First-principles data

Formula	Space group	Case	Functional	Remark	Result
Al2BiLaO6	Imm2, #44	-	hybrid DFT (HSE06)	-	a-axis lattice constant 5.365 Å; b 7.522 Å; c-axis lattice parameter 5.417 Å
Zn2Sn2SrBaSb4	Cm, #8	-	MACE-MPA-0 (machine-learned potential)	-	E_f -0.41 eV atom⁻¹
KSrNb2O6	Cmmm	S substituting for O (site 2 of 2), 1 in 18	DFT-PBEsol	-	density of electronic states g(E) within roughly 0.4 eV on either side of the Fermi level 0.178 states/eV per atom
chalcopyrite MgSiAs2	I-42d, #122	copper-on-magnesium substitution (Cu_Mg), 1/16 substitution	DFT (r2SCAN)	-	total spin magnetic moment of the cell 0.968 Bohr magnetons; largest atomic spin magnetic moment 0.222 Bohr magnetons
CsBiNb2O7	Pmc21	neutral Nb vacancy, 44-atom cell, from the pure elements	r²SCAN+D3(BJ)	-	formation energy E_f 13.07 eV
Li2CrF6	P42/mnm	-	DFT-PBEsol	-	largest atomic spin magnetic moment 1.702 Bohr magnetons
Ti2Ge	P4/nmm, #129	(101) face, 9.7 Å thick layer	optB88-vdW	-	density of electronic states g(E) within roughly 0.2 eV on either side of the Fermi level 1.303 states/eV per atom
ZnWNb14	P4/mmm, #123	neutral vacant niobium site (Vac_Nb) (site 1 of 5), 32 atoms/cell	DFT-PBEsol	-	density of electronic states g(E) within roughly 0.4 eV on either side of the Fermi level 1.078 states/eV per atom
NiSi2	Fm-3m	Bi substituting for Ni, 1 in 16	rVV10	-	density of electronic states g(E) within roughly 0.4 eV on either side of the Fermi level 0.384 states/eV per atom
NbHf2VC4	C2/m, #12	(010) face, 7.9 Å thick layer	DFT-PBEsol	-	average nearest-neighbour interatomic distance 2.087 Å; film thickness (nucleus to nucleus) 6.273 Å; shortest interatomic contact 1.943 Å
NiBe5MgO8	Immm, #71	-	DFT-PBEsol	doubtful: the cell and its end members may not have kept one structure	Mg6NiO8–Be6NiO8 mixing energy (Fm-3m endmembers as reference) 50.42 meV per atom
Ni8PtV2	C2/m, #12	(001) face, 10.8 Å thick layer	WC	-	E_vac − EF 4.10 eV